First-principles data

monoclinic AgAlSeTe (space group Cc), (111̄) surface, top layer Te, then Al, from the bulk band edges / r²SCAN+rVV10 / electron affinity (EA) 4.01 eV
rhombohedral F₆IrMg (space group R3̄), (101̄1) surface, top layer half a layer of Mg, then F, from the bulk band edges / HSE06 / electron affinity (EA) 6.73 eV
MnGa2F6 (space group C2/c), (11-1) surface, ending in F (out of GaF4) over Ga, GaF3 (out of GaF4) and F, from the bulk band edges / HSE06 / electron affinity (EA) 2.67 eV
PbSnS3 (space group Pnma), (100) surface, ending in Pb over S, from the bulk band edges / HSE06 / electron affinity (EA) 4.32 eV
stannite Cu2MnSnS4 (space group I-42m), (001) surface, ending in half a plane of Cu over 2 S, from the bulk band edges / r2SCAN / electron affinity (EA) 4.51 eV
trigonal Cl₈Nb₃ (space group P3̄m1), (0001) surface, top layer Cl, then 3 Cl, from the bulk band edges / r²SCAN+rVV10 / electron affinity (EA) 4.44 eV
monazite-type AsBiO₄, (010) surface, top layer half a layer of O, then O, BiO, As, O, O, As, BiO, O, 2 O and O, from the bulk band edges / HSE06 / electron affinity (EA) 3.82 eV
trigonal B₂CdFKO₆Zn₂ (space group P3̄1c), (101̄0) surface, top layer Zn₂F (out of Zn₂B₂O₂F), then 2 O, B₂O₂ (out of Zn₂B₂O₂F) and 2 O, from the bulk band edges / r2SCAN / electron affinity (EA) 3.00 eV
Ba6ZrS8 (space group Fm-3m), (100) surface, ending in Ba2ZrS4 over S, from the bulk band edges / r²SCAN+rVV10 / electron affinity (EA) 2.44 eV
orthorhombic Ba₃Sb₄ (space group Fdd2), (101) surface, top layer Sb, then Sb and 2 Ba, from the bulk band edges / HSE06 / electron affinity (EA) 2.97 eV
orthorhombic Cu₂S₃Si (space group Cmc2₁), (010) surface, top layer Cu2S3Si, then Cu2S3Si, from the bulk band edges / r2SCAN / electron affinity (EA) 3.72 eV
KBiO2 (space group C2/c), (010) surface, ending in K over Bi, from the bulk band edges / HSE06 / electron affinity (EA) 1.61 eV
monoclinic N₁₀Si₇Sr (space group Pc), (010) surface, top layer N, then Sr, 2 Si and 2 N, from the bulk band edges / r2SCAN / electron affinity (EA) 0.79 eV
monoclinic Gd₁₁O₂₄Y₅ (space group C2), (001) surface, top layer GdO₂, then O, 2 Y, O, GdO₂, GdO₃ and GdY, from the bulk band edges / HSE06 / electron affinity (EA) 0.53 eV
monoclinic O₈RbV₃ (space group P2₁/m), (001) surface, top layer Rb, then 2 O, from the bulk band edges / HSE06 / electron affinity (EA) 3.34 eV
PbFCl-type ClOPr, (001) surface, top layer Cl, then Pr, from the bulk band edges / HSE06 (remark: 4f levels left out) / electron affinity (EA) 2.11 eV
tetragonal CuIn₂PS₂ (space group I4̄m2), (001) surface, top layer half a layer of Cu, then S, from the bulk band edges / r2SCAN / electron affinity (EA) 4.85 eV
orthorhombic ordered Ga₀.₅Al₀.₅N (space group Pmc2₁), (110) surface, top layer GaAlN₂, then GaAlN₂, from the bulk band edges / HSE06 / electron affinity (EA) 2.22 eV
hexagonal CuNd₃S₇Sn (space group P6₃), (112̄0) surface, top layer Nd, then half a layer of Nd and 2 S, from the bulk band edges / r2SCAN (remark: 4f levels left out) / electron affinity (EA) 2.08 eV
Mg2SeS (space group R-3m), (10-11) surface, ending in half a plane of Se over Mg, from the bulk band edges / r2SCAN / electron affinity (EA) 3.27 eV
beta-In₂S₃, (110) surface, top layer half a layer of In₃S₆, then In, from the bulk band edges / r2SCAN / electron affinity (EA) 5.20 eV
rhombohedral F₆GeMg (space group R3̄), (0001) surface, top layer half a layer of Mg, then 3 F, from the bulk band edges / HSE06 / electron affinity (EA) 4.10 eV
Rb2GeS3 (space group C2/m), (11-1) surface, ending in Rb over S, from the bulk band edges / r²SCAN+rVV10 / electron affinity (EA) 2.18 eV
monoclinic CuSiF₆·4H₂O (space group P2₁/c), (111) surface, top layer F, then 2 H, from the bulk band edges / HSE06 / electron affinity (EA) 3.69 eV
orthorhombic In₄Te₃ (space group Pnnm), (010) surface, top layer Te, then In, In and Te, from the bulk band edges / r²SCAN+rVV10 / electron affinity (EA) 4.16 eV
Cs2WS4 (space group Pnma), (101) surface, ending in 2 S over Cs, from the bulk band edges / r²SCAN+rVV10 / electron affinity (EA) 3.27 eV
orthorhombic CuGaSSe (space group I2₁2₁2₁), (101) surface, top layer Se, then Ga, from the bulk band edges / HSE06 / electron affinity (EA) 4.00 eV
monoclinic ordered Sc₀.₁₂₅Al₀.₈₇₅N (space group Cm), (021) surface, top layer Al₄N₃, then N, from the bulk band edges / r2SCAN / electron affinity (EA) 1.72 eV
orthorhombic BaCuFO₄P (space group P2₁2₁2₁), (100) surface, top layer O, then O, from the bulk band edges / r2SCAN / electron affinity (EA) 5.08 eV
tetragonal BiCa₄OSb (space group I4mm), (101) surface, top layer CaO, then Ca, from the bulk band edges / r²SCAN+rVV10 / electron affinity (EA) 1.26 eV
monoclinic C₆H₁₂N₂NiO₆ (space group P2₁), (100) surface, top layer H (out of CH₂), then half a layer of H, OH (out of COH), C (out of COH), half a layer of H, CH (out of CH₂), C, H and N, from the bulk band edges / HSE06 / electron affinity (EA) 1.93 eV
monoclinic BaO₈V₃ (space group P2₁/m), (100) surface, top layer 2 O, then O, from the bulk band edges / HSE06 / electron affinity (EA) 5.24 eV